Q: What does r2SCAN meta-GGA give for Mn substituting for Co (14-fold site) in Hf5ZrCo4 (space group P4/mmm) (1 in 16) (remark: doubtful)?
A: The net spin magnetisation per cell is 13.7 μ_B.

Task: estimate the TASK result for a (001) film of In2HfO5 (about 11 Å thick (on the ordered crystal's own axes), with V for the outermost In).
Answer: largest atomic spin magnetic moment 1.933 μ_B